First-principles data

cubic LiZrRhSn (F-43m) | GGA-PBEsol | formation energy -0.81 eV/atom
trigonal CaLa2Te3 (P-3m1), +3.6% shear strain between [0001] and [1-100] | GGA-PBEsol | density of states within about 0.2 eV of the Fermi level 0.489 states/eV per atom | energy relative to the unstrained cell 5.959 meV/atom | shear stress 1.666 GPa
orthorhombic ordered Zr0.5Ti1.5Pd (Amm2) | PET-OMat-S (machine-learned potential) | formation energy -0.44 eV/atom
SiC (C2/m), -2.4% uniaxial strain along [100] | GFN1-xTB (tight binding) | energy relative to the unstrained cell 7.362 meV/atom | uniaxial stress, positive in tension -8.530 GPa
Na2Mg2SbBi (P4mm) | GGA-PBEsol | volume 27.7 Å³/atom
trigonal ScGaAl2N4 (P3m1), -1.5% uniaxial strain along [0001], other dimensions held | r²SCAN0 | calculated smallest direct gap 5.468 eV
rhombohedral AlSiP (R3m) | r²SCAN | elastic Debye temperature 592.1 K
rhombohedral K2InBiCl6 (R3), +1.12% shear strain between [11-20] and [0001] | GLLB-SC | calculated band gap 3.86 eV
TaW5 (Cmmm), at 6 GPa | r²SCAN (remark: without LO-TO splitting) | highest zone-center phonon frequency 228 cm-1
trigonal CuLuSe2 (P3m1), on the lattice of CuGaSe2 | GGA-PBEsol | lowest optical phonon at the zone centre (negative if imaginary) 52.00 cm⁻¹
HfSi3C4 (P-4m2), on the lattice of TiSi3C4 | r²SCAN (remark: doubtful) | static dielectric constant 12.6
orthorhombic ordered HgSe0.25Te0.75 (Pmm2) | Stillinger-Weber (force field) | bulk modulus 44 GPa